crystal	space group	system	functional	remark	result
NbMo2O6	No. 7	-	r²SCAN+U	-	volume 11.9 Å³/atom
CrZr2AsSe4	No. 156	-	r²SCAN+rVV10	the magnetic order is undecided	largest atomic moment 2.94 μB; magnetisation 0.18 T; size of the spin polarisation at Fermi level 26 %; lead of parallel spins over the best other order 0.0 meV per magnetic atom
CdZnGe2As4	I-42m	(102) surface	r²SCAN+rVV10	-	ionization energy 5.05 eV
Fe5Si2B	No. 140	-	r²SCAN	-	largest atomic moment 2.34 μB; magnetisation 0.00 T; size of the spin polarisation at Fermi level 0.00 %; lead of parallel spins over the best other order -5 meV per magnetic atom
ScSbF6	No. 5	-	r²SCAN+rVV10	-	net magnetic moment 0.00 μB/atom
CaIn2O2	No. 14	-	r²SCAN	-	net magnetic moment 0.00 μB/atom
Ni6Ir	No. 176	-	r²SCAN	-	formation energy 0.03 eV/atom
CoNi2Cu	No. 225	double counting: fixed, kelvin: 600	PBEsol+DMFT at 600 K with a fixed double counting	-	magnetic ions' share of the states at the poorer edge of the gap by DMFT, taken as 0 if there is no gap or a wide band sets it 0.00 %; mean lasting moment of the Co atoms by DMFT 1.70 μB
CoF3	No. 15	-	r²SCAN+U	-	largest altermagnetic splitting 0.27 eV; mean altermagnetic splitting 0.061 eV; lead of the best altermagnetic order over the best other 34.6 meV per magnetic atom
SrCuAsF7	No. 14	-	r²SCAN	-	volume 15.7 Å³/atom
B2SeS2	No. 5	-	r²SCAN+rVV10	-	volume 18.1 Å³/atom
Mn2Co4GeP	P4/mmm	-	r²SCAN	-	shear modulus 102 GPa; Young's modulus 264 GPa
Li3AsO4	Pmn21	-	HSE	-	calculated band gap 6.51 eV
Ca4Mg3CdAs4I4	No. 164	light: 450, lifetime: 1, gap: HSE06, bands: semilocal	a photovoltaic cell's simulation (drift-diffusion, with HSE06's gap and AMSET on r²SCAN's bands)	-	cell efficiency under the laser at 450 nm 29.2 %; open-circuit voltage under the laser at 450 nm 1.55 V; short-circuit current per watt under the laser at 450 nm 298 mA/W; fill factor under the laser at 450 nm 63 %
LuMnSi	Pnma	-	r²SCAN	-	density 8.00 g/cm³; energy above competing phases -31 meV/atom; cohesive energy 4.73 eV/atom; states at Fermi level 0.69 per eV per atom
Mn2PdZn3	No. 123	-	r²SCAN	-	formation energy -0.26 eV/atom